Computed values

According to r2SCAN meta-GGA, an atomically thin sheet of VPt3S3Se5 (Cm) (number of layers: 1) (remark: doubtful: it includes the strain energy of another functional's geometry) has a formation energy from the elements of -0.51 eV/atom. According to HSEsol, an atomically thin sheet of Y2CI2 (R-3m) (2 layers thick) has a calculated minimum direct energy gap of 1.553 eV. At the GGA-PBEsol level, vanadium incorporated on the copper sublattice (next to 4 Al and 4 Cu) in beta1-Cu3Al (1/24 substitution) shows an energy of substitution of 1.08 eV. According to PET-MAD-S 1.6 (machine-learned potential), the (001) surface of Li2Ta3N5 (C2/m) (9.6 Å film) (remark: doubtful: the cell's symmetry or starting geometry may have kept it from a lower structure) has a specific surface energy of 2.08 J/m^2.